Relaxed structures from a DFT study of Pd at the coincidence interface of Mo(110) with Ru(0001)

They can include metastable forms and reference structures, such as a clean host or a free molecule. Learned potentials proposed many of the starting structures, and made any amorphous part.

A periodic cell (Mo89PdRu64), relaxed in r2SCAN with the first 31 atoms held:
154
Lattice="-5.4571 -7.7175 0 11.8238 -2.5725 0 -0.0549 -0.0776 21.9907" pbc="T T T"
Ru -0.762 -8.306 18.39
Ru -5.352 -7.652 18.4
Ru 6.519 -7.525 18.443
Ru 1.784 -7.045 18.424
Ru 4.373 -6.079 18.427
Ru -0.421 -5.485 18.424
Ru 6.842 -4.699 18.4
Ru 9.372 -3.754 18.443
Ru 4.514 -3.25 18.439
Ru -0.374 -2.723 18.427
Ru 2.247 -1.646 18.439
Ru 4.053 -8.742 18.524
Ru -2.884 -6.584 18.488
Ru 9.046 -6.485 18.524
Ru 7.026 -2.016 18.488
Ru 2.083 -4.283 18.559
Mo -3.232 -7.916 20.695
Mo 2.267 -7.928 20.73
Mo 4.991 -7.882 20.741
Mo 7.729 -7.918 20.704
Mo -0.415 -7.815 20.73
Mo 1.317 -5.367 20.724
Mo 6.768 -5.431 20.709
Mo -1.415 -5.324 20.73
Mo 4.039 -5.251 20.724
Mo 9.545 -5.314 20.741
Mo 0.518 -2.761 20.724
Mo 5.887 -2.788 20.695
Mo 11.262 -2.821 20.709
Mo 3.181 -2.73 20.727
Mo 8.598 -2.744 20.704
Mo 1.397 -9.119 0.948
Mo -2.246 -6.542 0.949
Mo 4.118 -9.124 0.958
Mo 6.849 -9.127 0.952
Mo 5.942 -6.551 0.965
Mo 0.492 -6.537 0.979
Mo 3.212 -6.538 0.965
Mo 8.667 -6.549 0.958
Mo -0.416 -3.971 0.965
Mo 2.31 -3.965 0.97
Mo 5.037 -3.968 0.952
Mo 7.755 -3.981 0.953
Mo 10.487 -3.975 0.963
Mo 1.399 -1.394 0.952
Mo 4.131 -1.388 0.952
Mo -3.148 -7.833 3.184
Mo -0.421 -7.827 3.18
Mo 2.306 -7.832 3.185
Mo 5.034 -7.834 3.182
Mo 7.762 -7.836 3.184
Mo -1.332 -5.259 3.182
Mo 1.399 -5.257 3.188
Mo 4.13 -5.257 3.185
Mo 6.849 -5.262 3.174
Mo 9.582 -5.264 3.185
Mo 0.492 -2.684 3.181
Mo 3.221 -2.683 3.185
Mo 5.941 -2.685 3.183
Mo 8.668 -2.689 3.178
Mo 11.399 -2.692 3.173
Mo 1.396 -9.117 5.405
Mo 4.128 -9.119 5.406
Mo 6.855 -9.125 5.404
Mo -2.239 -6.544 5.411
Mo 0.482 -6.538 5.422
Mo 3.22 -6.543 5.412
Mo 5.948 -6.548 5.415
Mo 8.675 -6.544 5.404
Mo -0.414 -3.974 5.418
Mo 2.314 -3.971 5.414
Mo 5.046 -3.979 5.422
Mo 7.758 -3.972 5.407
Mo 10.501 -3.968 5.391
Mo 1.399 -1.4 5.412
Mo 4.129 -1.397 5.418
Mo 7.756 -7.859 7.625
Mo -3.148 -7.836 7.647
Mo -0.419 -7.823 7.617
Mo 2.318 -7.834 7.631
Mo 5.031 -7.842 7.626
Mo 1.413 -5.256 7.631
Mo 4.132 -5.259 7.645
Mo 9.592 -5.247 7.579
Mo 0.496 -2.695 7.644
Mo 3.223 -2.677 7.645
Mo 5.944 -2.685 7.642
Mo 8.663 -2.693 7.626
Mo 11.389 -2.708 7.636
Mo 6.876 -5.288 7.662
Mo -1.351 -5.24 7.668
Mo 6.834 -9.173 9.838
Mo 5.939 -6.672 9.832
Mo 0.462 -6.577 9.828
Pd 8.785 -6.46 9.834
Mo 10.374 -4.056 9.828
Mo 1.421 -9.151 9.861
Mo 4.138 -9.106 9.869
Mo -2.308 -6.571 9.861
Mo 3.225 -6.493 9.876
Mo -0.28 -3.963 9.888
Mo 2.337 -3.973 9.895
Mo 5.03 -4.002 9.877
Mo 7.71 -3.933 9.857
Mo 1.388 -1.428 9.888
Mo 4.195 -1.31 9.863
Ru 1.163 -5.595 12.04
Ru 8.617 -2.351 12.043
Ru -3.878 -7.836 12.111
Ru 8.095 -7.77 12.078
Ru -1.296 -6.805 12.139
Ru 8.376 -5.017 12.137
Ru 3.648 -4.584 12.145
Ru -1.258 -4.079 12.143
Ru 6.158 -3.358 12.109
Ru 1.279 -2.909 12.138
Ru 5.66 -8.858 12.152
Ru 0.814 -8.306 12.152
Ru 3.364 -7.357 12.165
Ru 5.863 -6.013 12.172
Ru 3.736 -1.934 12.155
Ru -0.803 -1.29 12.17
Ru -0.742 -8.264 14.23
Ru 6.568 -7.55 14.237
Ru 1.79 -7.065 14.233
Ru -2.944 -6.578 14.237
Ru -0.452 -5.47 14.225
Ru 9.326 -3.725 14.226
Ru -0.282 -2.775 14.244
Ru 7.037 -2.062 14.245
Ru 6.374 -10.265 14.253
Ru 4.069 -8.742 14.283
Ru 9.039 -6.466 14.296
Ru 4.293 -6.005 14.257
Ru 6.838 -4.795 14.251
Ru 2.048 -4.332 14.268
Ru 4.544 -3.274 14.255
Ru 2.206 -1.619 14.254
Ru 5.648 -8.839 16.34
Ru 0.867 -8.359 16.33
Ru -3.834 -7.878 16.302
Ru 8.139 -7.755 16.325
Ru 3.367 -7.288 16.349
Ru -1.36 -6.783 16.326
Ru 5.912 -6.093 16.335
Ru 1.14 -5.61 16.296
Ru 8.419 -5.009 16.341
Ru 3.624 -4.562 16.337
Ru -1.178 -4.068 16.347
Ru 10.921 -3.845 16.337
Ru 6.118 -3.342 16.3
Ru 1.303 -2.92 16.335
Ru 8.613 -2.304 16.318
Ru 3.805 -1.84 16.309

A slab (Mo89PdRu64), relaxed in r2SCAN with the first 31 atoms held:
154
Lattice="-5.4571 -7.7175 0 11.8238 -2.5725 0 0 0 32.57" pbc="T T F"
Ru -0.761 -8.306 12.695
Ru -5.352 -7.652 12.705
Ru 6.519 -7.525 12.748
Ru 1.785 -7.045 12.729
Ru 4.373 -6.079 12.733
Ru -0.421 -5.485 12.729
Ru 6.843 -4.699 12.705
Ru 9.372 -3.754 12.748
Ru 4.515 -3.25 12.744
Ru -0.373 -2.723 12.733
Ru 2.247 -1.647 12.744
Ru 4.053 -8.742 12.829
Ru -2.884 -6.584 12.793
Ru 9.047 -6.485 12.829
Ru 7.027 -2.016 12.793
Ru 2.083 -4.283 12.865
Mo -3.232 -7.916 15
Mo 2.268 -7.928 15.035
Mo 4.991 -7.882 15.046
Mo 7.729 -7.918 15.009
Mo -0.414 -7.815 15.035
Mo 1.317 -5.367 15.029
Mo 6.769 -5.432 15.014
Mo -1.415 -5.324 15.035
Mo 4.04 -5.251 15.029
Mo 9.545 -5.314 15.046
Mo 0.519 -2.761 15.029
Mo 5.887 -2.788 15
Mo 11.263 -2.821 15.014
Mo 3.182 -2.73 15.032
Mo 8.598 -2.745 15.009
Ru 5.663 -8.872 6.51
Ru 0.883 -8.382 6.508
Ru -3.888 -7.896 6.503
Ru 8.158 -7.739 6.5
Ru 3.388 -7.262 6.51
Ru -1.378 -6.782 6.509
Ru 5.892 -6.131 6.516
Ru 1.119 -5.647 6.505
Ru 8.392 -5.009 6.511
Ru 3.622 -4.539 6.5
Ru -1.158 -4.05 6.509
Ru 10.896 -3.88 6.516
Ru 6.125 -3.402 6.502
Ru 1.332 -2.921 6.499
Ru 8.626 -2.281 6.5
Ru 3.842 -1.798 6.5
Ru 4.069 -8.707 8.543
Ru -0.704 -8.227 8.517
Ru 6.582 -7.569 8.535
Ru 1.802 -7.082 8.523
Ru -2.963 -6.595 8.529
Ru 4.302 -5.974 8.528
Ru -0.46 -5.482 8.523
Ru 6.815 -4.826 8.518
Ru 2.04 -4.347 8.53
Ru -2.748 -3.888 8.543
Ru 9.313 -3.711 8.535
Ru 4.531 -3.246 8.518
Ru -0.248 -2.756 8.528
Ru 7.045 -2.096 8.529
Ru 2.247 -1.632 8.518
Ru -0.004 -0.004 8.518
Ru 5.652 -8.851 10.637
Ru 0.877 -8.367 10.633
Ru -3.838 -7.896 10.604
Ru 8.15 -7.75 10.628
Ru 3.374 -7.274 10.642
Ru -1.364 -6.781 10.633
Ru 5.911 -6.1 10.631
Ru 1.142 -5.616 10.607
Ru 8.412 -5.015 10.636
Ru 3.626 -4.55 10.638
Ru -1.166 -4.063 10.642
Ru 6.111 -3.355 10.604
Ru 1.317 -2.92 10.638
Ru 8.619 -2.291 10.628
Ru 3.819 -1.828 10.597
Ru -0.905 -1.281 10.631
Mo 6.792 -9.202 17.246
Mo -2.301 -6.623 17.242
Mo 7.701 -4.058 17.247
Mo 4.982 -4.046 17.249
Mo 1.339 -1.469 17.25
Mo 4.075 -1.465 17.247
Mo 6.798 -1.479 17.243
Mo 4.068 -9.201 17.255
Mo 0.433 -6.616 17.277
Mo 3.156 -6.615 17.259
Mo 5.885 -6.624 17.255
Mo 8.61 -6.627 17.255
Mo 10.431 -4.052 17.258
Mo -0.474 -4.047 17.26
Mo 2.251 -4.043 17.262
Mo -3.211 -7.907 19.475
Mo -0.477 -7.906 19.469
Mo 2.251 -7.912 19.473
Mo 4.979 -7.908 19.475
Mo 7.705 -7.912 19.464
Mo -1.396 -5.333 19.474
Mo 1.34 -5.335 19.478
Mo 4.067 -5.332 19.472
Mo 6.795 -5.341 19.469
Mo 9.526 -5.333 19.483
Mo 0.432 -2.761 19.474
Mo 3.16 -2.759 19.471
Mo 5.888 -2.763 19.473
Mo 8.611 -2.765 19.471
Mo 11.339 -2.768 19.477
Mo 4.065 -9.195 21.704
Mo 6.799 -9.191 21.702
Mo -2.301 -6.624 21.699
Mo 0.43 -6.622 21.695
Mo 3.157 -6.622 21.699
Mo 5.888 -6.622 21.7
Mo 8.609 -6.624 21.702
Mo 10.434 -4.051 21.708
Mo -0.477 -4.049 21.706
Mo 2.243 -4.044 21.713
Mo 4.98 -4.05 21.692
Mo 7.708 -4.046 21.707
Mo 1.336 -1.477 21.705
Mo 4.066 -1.477 21.697
Mo 6.8 -1.482 21.71
Mo -0.483 -7.907 23.938
Mo 2.242 -7.907 23.933
Mo 9.511 -5.366 23.919
Mo -1.379 -5.34 23.95
Mo 1.346 -5.335 23.934
Mo 4.07 -5.339 23.939
Mo 3.165 -2.77 23.93
Mo 5.88 -2.756 23.933
Mo 11.358 -2.733 23.92
Mo -3.201 -7.919 23.954
Mo 4.965 -7.906 23.951
Mo 7.705 -7.908 23.961
Mo 6.788 -5.324 23.955
Mo 8.64 -2.782 23.968
Mo 0.403 -2.745 23.97
Mo 6.781 -9.201 26.047
Mo 8.629 -6.614 26.048
Mo 4.011 -9.114 26.065
Mo -2.303 -6.622 26.058
Mo 0.423 -6.623 26.077
Mo 3.164 -6.621 26.074
Mo 5.891 -6.622 26.058
Mo -0.422 -4.129 26.065
Mo 4.962 -4.054 26.08
Mo 2.236 -4.04 26.072
Mo 7.608 -4.017 26.06
Pd 10.433 -4.05 26.128
Mo 1.437 -1.512 26.06
Mo 4.082 -1.472 26.079
Mo 6.806 -1.489 26.071

A slab (Mo90PdRu64), relaxed in r2SCAN with the first 31 atoms held:
155
Lattice="-5.4571 -7.7175 0 11.8238 -2.5725 0 0 0 32.57" pbc="T T F"
Ru -0.761 -8.306 12.695
Ru -5.352 -7.652 12.705
Ru 6.519 -7.525 12.748
Ru 1.785 -7.045 12.729
Ru 4.373 -6.079 12.733
Ru -0.421 -5.485 12.729
Ru 6.843 -4.699 12.705
Ru 9.372 -3.754 12.748
Ru 4.515 -3.25 12.744
Ru -0.373 -2.723 12.733
Ru 2.247 -1.647 12.744
Ru 4.053 -8.742 12.829
Ru -2.884 -6.584 12.793
Ru 9.047 -6.485 12.829
Ru 7.027 -2.016 12.793
Ru 2.083 -4.283 12.865
Mo -3.232 -7.916 15
Mo 2.268 -7.928 15.035
Mo 4.991 -7.882 15.046
Mo 7.729 -7.918 15.009
Mo -0.414 -7.815 15.035
Mo 1.317 -5.367 15.029
Mo 6.769 -5.432 15.014
Mo -1.415 -5.324 15.035
Mo 4.04 -5.251 15.029
Mo 9.545 -5.314 15.046
Mo 0.519 -2.761 15.029
Mo 5.887 -2.788 15
Mo 11.263 -2.821 15.014
Mo 3.182 -2.73 15.032
Mo 8.598 -2.745 15.009
Ru 5.663 -8.871 6.511
Ru 0.883 -8.382 6.509
Ru -3.888 -7.896 6.504
Ru 8.158 -7.74 6.501
Ru 3.388 -7.262 6.51
Ru -1.378 -6.782 6.51
Ru 5.892 -6.131 6.517
Ru 1.119 -5.647 6.506
Ru 8.392 -5.009 6.512
Ru 3.622 -4.539 6.5
Ru -1.158 -4.049 6.51
Ru 10.896 -3.88 6.517
Ru 6.125 -3.402 6.503
Ru 1.332 -2.921 6.5
Ru 8.626 -2.281 6.501
Ru 3.842 -1.798 6.5
Ru 4.069 -8.707 8.544
Ru -0.704 -8.227 8.518
Ru 6.582 -7.569 8.536
Ru 1.802 -7.082 8.524
Ru -2.963 -6.594 8.53
Ru 4.302 -5.974 8.529
Ru -0.46 -5.483 8.524
Ru 6.815 -4.826 8.519
Ru 2.04 -4.347 8.531
Ru -2.748 -3.888 8.544
Ru 9.312 -3.711 8.536
Ru 4.531 -3.246 8.519
Ru -0.248 -2.756 8.528
Ru 7.045 -2.096 8.53
Ru 2.246 -1.632 8.519
Ru -0.004 -0.004 8.519
Ru 5.651 -8.851 10.637
Ru 0.877 -8.367 10.634
Ru -3.839 -7.895 10.604
Ru 8.15 -7.749 10.629
Ru 3.374 -7.274 10.642
Ru -1.364 -6.781 10.634
Ru 5.91 -6.1 10.632
Ru 1.142 -5.616 10.608
Ru 8.411 -5.015 10.637
Ru 3.626 -4.55 10.639
Ru -1.166 -4.063 10.642
Ru 6.11 -3.354 10.604
Ru 1.317 -2.92 10.639
Ru 8.619 -2.291 10.628
Ru 3.819 -1.828 10.597
Ru -0.904 -1.281 10.632
Mo 6.793 -9.203 17.245
Mo -2.303 -6.62 17.243
Mo 7.699 -4.057 17.246
Mo 4.982 -4.046 17.247
Mo 1.341 -1.47 17.249
Mo 4.075 -1.466 17.246
Mo 6.797 -1.479 17.242
Mo 4.066 -9.2 17.252
Mo 0.434 -6.617 17.276
Mo 3.156 -6.613 17.257
Mo 5.886 -6.627 17.257
Mo 8.611 -6.625 17.254
Mo 10.432 -4.053 17.254
Mo -0.472 -4.048 17.259
Mo 2.253 -4.042 17.262
Mo -3.207 -7.909 19.474
Mo -0.481 -7.904 19.468
Mo 2.252 -7.911 19.474
Mo 4.978 -7.905 19.47
Mo 7.707 -7.911 19.472
Mo -1.394 -5.332 19.475
Mo 1.338 -5.335 19.479
Mo 4.07 -5.332 19.473
Mo 6.794 -5.34 19.468
Mo 9.524 -5.336 19.476
Mo 0.433 -2.762 19.472
Mo 3.162 -2.759 19.474
Mo 5.886 -2.764 19.475
Mo 8.611 -2.767 19.466
Mo 11.34 -2.766 19.468
Mo 1.331 -9.191 21.694
Mo 4.069 -9.195 21.703
Mo 6.802 -9.197 21.697
Mo -2.299 -6.623 21.703
Mo 0.427 -6.62 21.704
Mo 3.153 -6.617 21.699
Mo 5.887 -6.621 21.699
Mo 8.611 -6.619 21.708
Mo 4.982 -4.051 21.706
Mo 10.439 -4.055 21.695
Mo -0.48 -4.049 21.707
Mo 2.249 -4.049 21.705
Mo 7.705 -4.049 21.701
Mo 1.34 -1.476 21.703
Mo 4.068 -1.478 21.707
Mo -3.207 -7.908 23.95
Mo -0.483 -7.908 23.95
Mo 2.245 -7.905 23.933
Mo 4.969 -7.923 23.905
Mo -1.4 -5.329 23.947
Mo 3.169 -2.77 23.945
Mo 11.347 -2.765 23.934
Mo 8.622 -2.749 23.903
Mo 7.701 -7.906 23.95
Mo 1.339 -5.332 23.952
Mo 4.072 -5.34 23.952
Mo 6.796 -5.335 23.966
Mo 9.519 -5.333 23.952
Mo 0.43 -2.766 23.952
Mo 5.891 -2.764 23.952
Mo 4.068 -9.193 26.034
Mo 6.784 -9.19 26.067
Mo 5.85 -6.688 26.087
Mo -2.311 -6.6 26.072
Mo 0.414 -6.602 26.066
Mo 3.165 -6.632 26.065
Mo 8.608 -6.621 26.127
Mo 2.271 -4.057 26.074
Mo -0.504 -4.043 26.071
Mo 4.983 -4.048 26.125
Mo 7.743 -3.985 26.086
Mo 10.425 -4.038 26.066
Mo 1.356 -1.496 26.064
Mo 4.079 -1.497 26.072
Mo 6.807 -1.48 26.066
Pd 6.797 -5.336 28.032

A slab (Mo90PdRu64), relaxed in r2SCAN with the first 31 atoms held:
155
Lattice="-5.4571 -7.7175 0 11.8238 -2.5725 0 0 0 32.57" pbc="T T F"
Ru -0.761 -8.306 12.695
Ru -5.352 -7.652 12.705
Ru 6.519 -7.525 12.748
Ru 1.785 -7.045 12.729
Ru 4.373 -6.079 12.733
Ru -0.421 -5.485 12.729
Ru 6.843 -4.699 12.705
Ru 9.372 -3.754 12.748
Ru 4.515 -3.25 12.744
Ru -0.373 -2.723 12.733
Ru 2.247 -1.647 12.744
Ru 4.053 -8.742 12.829
Ru -2.884 -6.584 12.793
Ru 9.047 -6.485 12.829
Ru 7.027 -2.016 12.793
Ru 2.083 -4.283 12.865
Mo -3.232 -7.916 15
Mo 2.268 -7.928 15.035
Mo 4.991 -7.882 15.046
Mo 7.729 -7.918 15.009
Mo -0.414 -7.815 15.035
Mo 1.317 -5.367 15.029
Mo 6.769 -5.432 15.014
Mo -1.415 -5.324 15.035
Mo 4.04 -5.251 15.029
Mo 9.545 -5.314 15.046
Mo 0.519 -2.761 15.029
Mo 5.887 -2.788 15
Mo 11.263 -2.821 15.014
Mo 3.182 -2.73 15.032
Mo 8.598 -2.745 15.009
Pd 4.564 -3.214 4.597
Ru 5.655 -8.85 6.509
Ru 0.873 -8.395 6.505
Ru -3.865 -7.906 6.505
Ru 8.158 -7.734 6.504
Ru 3.409 -7.254 6.508
Ru -1.392 -6.793 6.51
Ru 5.895 -6.145 6.513
Ru 1.121 -5.63 6.504
Ru 8.382 -4.998 6.511
Ru 3.547 -4.633 6.476
Ru -1.139 -4.046 6.507
Ru 6.278 -3.42 6.476
Ru 1.321 -2.926 6.5
Ru 8.621 -2.299 6.502
Ru 3.772 -1.666 6.474
Ru -0.922 -1.305 6.518
Ru -0.705 -8.218 8.519
Ru 6.584 -7.569 8.536
Ru 1.801 -7.087 8.519
Ru -2.966 -6.589 8.534
Ru 4.301 -5.979 8.531
Ru -0.461 -5.48 8.531
Ru 6.821 -4.834 8.526
Ru 2.034 -4.352 8.532
Ru -2.741 -3.889 8.545
Ru 9.319 -3.713 8.54
Ru 4.532 -3.245 8.487
Ru -0.25 -2.754 8.53
Ru 11.817 -2.571 8.517
Ru 7.052 -2.094 8.532
Ru 2.237 -1.631 8.527
Ru 4.073 -8.708 8.55
Ru 5.655 -8.851 10.639
Ru 0.876 -8.369 10.638
Ru -3.84 -7.894 10.604
Ru 8.149 -7.749 10.633
Ru 3.372 -7.27 10.641
Ru -1.364 -6.782 10.632
Ru 5.908 -6.1 10.637
Ru 1.146 -5.618 10.607
Ru 8.413 -5.015 10.637
Ru 3.629 -4.546 10.627
Ru -1.166 -4.06 10.645
Ru 6.108 -3.354 10.592
Ru 1.317 -2.922 10.645
Ru 8.619 -2.291 10.627
Ru 3.825 -1.83 10.585
Ru -0.904 -1.28 10.636
Mo 6.792 -9.204 17.245
Mo -2.302 -6.621 17.243
Mo 7.7 -4.057 17.245
Mo 4.982 -4.046 17.247
Mo 1.342 -1.47 17.247
Mo 4.076 -1.466 17.247
Mo 6.799 -1.479 17.243
Mo 4.066 -9.201 17.253
Mo 0.434 -6.617 17.275
Mo 3.156 -6.614 17.258
Mo 5.886 -6.627 17.256
Mo 8.61 -6.626 17.254
Mo 10.431 -4.053 17.256
Mo -0.472 -4.048 17.258
Mo 2.252 -4.043 17.262
Mo -3.209 -7.908 19.474
Mo -0.478 -7.905 19.468
Mo 2.253 -7.911 19.474
Mo 4.978 -7.908 19.474
Mo 7.706 -7.912 19.471
Mo -1.394 -5.333 19.473
Mo 1.339 -5.336 19.479
Mo 4.069 -5.333 19.471
Mo 6.794 -5.34 19.468
Mo 9.525 -5.335 19.474
Mo 0.432 -2.761 19.472
Mo 3.162 -2.759 19.472
Mo 5.888 -2.764 19.474
Mo 8.613 -2.765 19.47
Mo 11.341 -2.766 19.468
Mo 4.069 -9.195 21.702
Mo 6.796 -9.194 21.703
Mo -2.298 -6.624 21.7
Mo 0.43 -6.622 21.702
Mo 3.159 -6.622 21.705
Mo 5.886 -6.622 21.701
Mo 8.614 -6.621 21.703
Mo 10.435 -4.051 21.701
Mo -0.48 -4.049 21.705
Mo 2.25 -4.049 21.703
Mo 4.98 -4.05 21.701
Mo 7.707 -4.049 21.703
Mo 1.338 -1.475 21.701
Mo 4.068 -1.477 21.705
Mo 6.795 -1.477 21.7
Mo -3.208 -7.908 23.945
Mo -0.48 -7.909 23.945
Mo 2.249 -7.908 23.945
Mo 4.978 -7.91 23.946
Mo 7.706 -7.908 23.943
Mo -1.389 -5.336 23.945
Mo 1.34 -5.334 23.946
Mo 4.068 -5.336 23.946
Mo 6.797 -5.335 23.946
Mo 9.524 -5.337 23.945
Mo 0.43 -2.764 23.946
Mo 3.159 -2.763 23.943
Mo 5.888 -2.763 23.946
Mo 8.615 -2.763 23.943
Mo 11.345 -2.763 23.946
Mo 1.34 -9.195 26.067
Mo 4.069 -9.194 26.069
Mo 6.796 -9.194 26.068
Mo -2.299 -6.622 26.067
Mo 0.43 -6.622 26.069
Mo 3.159 -6.622 26.066
Mo 5.888 -6.622 26.068
Mo 8.617 -6.621 26.069
Mo 2.248 -4.051 26.07
Mo 7.707 -4.05 26.067
Mo -0.479 -4.049 26.067
Mo 4.976 -4.049 26.067
Mo 10.434 -4.049 26.067
Mo 1.341 -1.478 26.067
Mo 4.068 -1.476 26.067

A slab (Mo90PdRu64), relaxed in r2SCAN with the first 31 atoms held:
155
Lattice="-5.4571 -7.7175 0 11.8238 -2.5725 0 0 0 32.57" pbc="T T F"
Ru -0.761 -8.306 12.695
Ru -5.352 -7.652 12.705
Ru 6.519 -7.525 12.748
Ru 1.785 -7.045 12.729
Ru 4.373 -6.079 12.733
Ru -0.421 -5.485 12.729
Ru 6.843 -4.699 12.705
Ru 9.372 -3.754 12.748
Ru 4.515 -3.25 12.744
Ru -0.373 -2.723 12.733
Ru 2.247 -1.647 12.744
Ru 4.053 -8.742 12.829
Ru -2.884 -6.584 12.793
Ru 9.047 -6.485 12.829
Ru 7.027 -2.016 12.793
Ru 2.083 -4.283 12.865
Mo -3.232 -7.916 15
Mo 2.268 -7.928 15.035
Mo 4.991 -7.882 15.046
Mo 7.729 -7.918 15.009
Mo -0.414 -7.815 15.035
Mo 1.317 -5.367 15.029
Mo 6.769 -5.432 15.014
Mo -1.415 -5.324 15.035
Mo 4.04 -5.251 15.029
Mo 9.545 -5.314 15.046
Mo 0.519 -2.761 15.029
Mo 5.887 -2.788 15
Mo 11.263 -2.821 15.014
Mo 3.182 -2.73 15.032
Mo 8.598 -2.745 15.009
Pd 7.465 -6.313 4.409
Ru 5.664 -8.864 6.506
Ru 0.88 -8.376 6.505
Ru -3.886 -7.901 6.501
Ru 8.14 -7.72 6.499
Ru 3.382 -7.264 6.509
Ru -1.37 -6.79 6.507
Ru 5.923 -6.141 6.517
Ru 1.117 -5.65 6.504
Ru 8.374 -5.024 6.507
Ru 3.611 -4.531 6.499
Ru -1.161 -4.048 6.503
Ru 10.891 -3.875 6.513
Ru 6.126 -3.402 6.498
Ru 1.339 -2.923 6.497
Ru 8.635 -2.285 6.501
Ru 3.838 -1.8 6.5
Ru 4.067 -8.704 8.537
Ru -0.702 -8.225 8.518
Ru 6.58 -7.574 8.547
Ru 1.801 -7.085 8.522
Ru -2.953 -6.616 8.54
Ru 4.282 -5.968 8.54
Ru -0.463 -5.482 8.518
Ru 6.812 -4.822 8.527
Ru 2.042 -4.347 8.53
Ru 9.323 -3.698 8.549
Ru 4.531 -3.249 8.514
Ru -0.252 -2.756 8.521
Ru 7.047 -2.097 8.524
Ru 2.242 -1.63 8.516
Ru 0 -0.005 8.513
Ru -2.745 -3.889 8.55
Ru 5.648 -8.857 10.636
Ru 0.878 -8.371 10.634
Ru -3.842 -7.895 10.608
Ru 8.153 -7.755 10.625
Ru 3.375 -7.276 10.642
Ru -1.361 -6.778 10.635
Ru 5.904 -6.1 10.627
Ru 1.14 -5.615 10.607
Ru 8.413 -5.011 10.632
Ru 3.627 -4.546 10.641
Ru -1.162 -4.064 10.64
Ru 6.108 -3.351 10.603
Ru 1.314 -2.92 10.638
Ru 8.616 -2.287 10.629
Ru 3.819 -1.829 10.596
Ru -0.9 -1.283 10.631
Mo 6.792 -9.203 17.246
Mo -2.302 -6.62 17.243
Mo 7.7 -4.057 17.245
Mo 4.982 -4.046 17.247
Mo 1.342 -1.47 17.248
Mo 4.076 -1.465 17.245
Mo 6.798 -1.479 17.243
Mo 4.066 -9.2 17.253
Mo 0.434 -6.616 17.275
Mo 3.156 -6.614 17.258
Mo 5.886 -6.626 17.256
Mo 8.61 -6.625 17.254
Mo 10.431 -4.052 17.256
Mo -0.472 -4.048 17.259
Mo 2.252 -4.042 17.262
Mo -3.208 -7.908 19.474
Mo -0.478 -7.905 19.468
Mo 2.252 -7.911 19.473
Mo 4.978 -7.907 19.474
Mo 7.706 -7.912 19.471
Mo -1.394 -5.333 19.473
Mo 1.339 -5.336 19.479
Mo 4.069 -5.332 19.471
Mo 6.794 -5.34 19.468
Mo 9.525 -5.334 19.474
Mo 0.432 -2.761 19.472
Mo 3.162 -2.759 19.472
Mo 5.887 -2.763 19.474
Mo 8.612 -2.765 19.47
Mo 11.341 -2.766 19.468
Mo 1.337 -9.195 21.7
Mo 4.069 -9.195 21.702
Mo 6.796 -9.193 21.703
Mo -2.298 -6.624 21.7
Mo 0.43 -6.622 21.702
Mo 3.159 -6.622 21.705
Mo 5.886 -6.621 21.701
Mo 8.614 -6.621 21.703
Mo 10.435 -4.05 21.701
Mo -0.48 -4.049 21.705
Mo 2.249 -4.049 21.703
Mo 4.98 -4.049 21.701
Mo 7.707 -4.049 21.703
Mo 1.338 -1.474 21.701
Mo 4.068 -1.477 21.705
Mo -3.208 -7.907 23.945
Mo -0.48 -7.909 23.945
Mo 2.249 -7.908 23.945
Mo 4.977 -7.909 23.946
Mo 7.706 -7.908 23.943
Mo -1.389 -5.335 23.945
Mo 1.34 -5.334 23.946
Mo 4.068 -5.336 23.946
Mo 6.797 -5.335 23.946
Mo 9.524 -5.336 23.945
Mo 0.43 -2.763 23.946
Mo 3.159 -2.763 23.943
Mo 5.888 -2.762 23.946
Mo 8.615 -2.763 23.944
Mo 11.344 -2.762 23.946
Mo 1.34 -9.194 26.067
Mo 4.069 -9.193 26.069
Mo 6.796 -9.194 26.068
Mo -2.299 -6.621 26.067
Mo 0.43 -6.621 26.069
Mo 3.158 -6.621 26.066
Mo 5.888 -6.622 26.068
Mo 8.616 -6.621 26.069
Mo 2.247 -4.051 26.07
Mo 7.707 -4.05 26.067
Mo -0.48 -4.049 26.067
Mo 4.976 -4.049 26.067
Mo 10.434 -4.048 26.068
Mo 1.341 -1.478 26.067
Mo 4.068 -1.476 26.067
